First-principles data

Within r2SCAN+rVV10, the reaction Hf(NMe2)4 → Hf(NMe2)3* + NMe2* (Hf(NMe2)4 = tetrakis(dimethylamido)hafnium) at a full inhibitor layer of benzaldehyde (bound by benzaldehyde → C7H5O* + ½ H2; 2.5 per nm²) on bare Ru(0001) surface (cell footprint 1.57 nm²) (remark: an unconfirmed saddle; the inhibitors move aside, over an unknown barrier) is found to have a QTAIM charge of the reacting Ru atom at the transition state of 0.21 e, a QTAIM charge of the reacting Hf atom at the transition state of 2.46 e and a QTAIM charge of the reacting N atom at the transition state of -1.10 e.